Computed values

Crystal; Space group; Case; Theory; Result
N3Re4Ti; P-6m2; (0001) face; r2SCAN meta-GGA; workfunction 5.8 eV
F6HgSb; P-1; -; r2SCAN+rVV10; atomic volume 16 A^3/atom
Bi2MgTiO6; P21/c; -; an optimally tuned hybrid with spin-orbit coupling; theoretical energy band gap 3.1 eV
FeN2Pr; Cmcm; -; r2SCAN meta-GGA; "shear modulus G 83 GPa; elastic modulus (E) 212 GPa"
ordered Hg0.5Cd1.5InAsS2; P1; -; HSE06 hybrid DFT; theoretical energy band gap 1.3 eV
Cs3Ge; C2; wavelength: 555, thickness: 200; r2SCAN meta-GGA; polarization contrast in reflectance at 555 nm 4 points
Al2Ca3Cu2NdO10; P21; (100) face; r2SCAN meta-GGA; surface energy γ 1.4 J/m²
GeIrSe; P21/c; -; r2SCAN+rVV10; ΔEf -0.4 eV per atom